Calculations on an O-site vacancy near the SiO₂ (nitrided)/SiC (4H, polar faces) interface (0.6 Å into the amorphous SiO2 from interface 2, the C face, (000-1), of 4H-SiC against nitrided SiO2, total charge 0, reaction: Si-C + H2 → Si-H + H-C) with r²SCAN (remark: one path at one site in one model; may include a change elsewhere in the stack; the reactants have a lower arrangement; not checked against measurements) yield an E_a (forward) of 1.94 eV and an energy change of the reaction (products minus reactants) of -0.44 eV.